Computed values

- HfTa3Nb3C7 (R3m), at 5 GPa: DFT (PBEsol) density of electronic states g(E) within roughly 0.4 eV on either side of the Fermi level 0.308 states/eV per atom
- CaCuAsF (P4/nmm), -1% uniaxial strain along [100]: DFT (PBEsol) average volume per atom 15.9 Å³/atom
- ZrNi6Ge6 (P6/mmm): DFT (PBEsol) density of electronic states g(E) within roughly 0.4 eV on either side of the Fermi level 0.613 states/eV per atom, G_VRH 72.60 GPa, polycrystalline Young's modulus (Hill) 190.7 GPa, elastic modulus C11 243.8 GPa, elastic modulus C12 123.1 GPa, elastic modulus C13 109.7 GPa
- YGa2 (I41/amd): r2SCAN meta-GGA volumetric mass density 6.061 g/cm^3, average nearest-neighbor distance ⟨d_NN⟩ 2.662 angstrom, lattice constant a 4.146 angstrom, c-axis length 14.56 angstrom, ⟨d⟩ from the Ga site to its 3 NNs 2.410 angstrom
- C6H6AlIO2 (P-1), at 0.5 GPa: HSE06+D3 (remark: doubtful) electron effective mass m* 3.52 mₑ
- ordered In0.5Al0.5Bi (Fdd2): DFT (PBEsol) lattice constant a 9.250 angstrom, unit cell dimension b 9.265 angstrom, c-axis length 12.99 angstrom, volumetric mass density 6.681 g/cm^3, average nearest-neighbor distance ⟨d_NN⟩ 2.790 angstrom
- SrCu2O2 (I41/amd): evGW0@r2SCAN calculated energy gap 2.71 eV [lab value: band gap = 3.3 eV (tetragonal, direct)]
- CoAu7Si2 (I4/mmm): r2SCAN meta-GGA (remark: doubtful: the run may have ended in a false, metastable or unconverged electronic or spin state) formation energy per atom 0.14 eV/atom
- CoCu6 (R-3): DFT (PBEsol) average volume per atom 11.2 Å³/atom
- TiV6Mn2 (C2/m): HSE06 hybrid DFT calculated energy gap 0.00 eV
- Sr2TeSeV4O16 (C2/m), at 3 GPa: r2SCAN meta-GGA distance from oxygen to the furthest atom in its first coordination sphere 1.754 angstrom, volumetric strain -6.576 %
- Mn4Ru8SbAs3 (Pm-3m), -1.5% uniaxial strain along [001]: DFT (PBEsol) volumetric mass density 10.56 g/cm^3, average nearest-neighbor distance ⟨d_NN⟩ 2.570 angstrom, shortest center-to-vertex distance in the Ru coordination polyhedron 2.539 angstrom, distance from ruthenium to the furthest atom in its first coordination sphere 3.094 angstrom, average strain perpendicular to the loading direction 0.523 %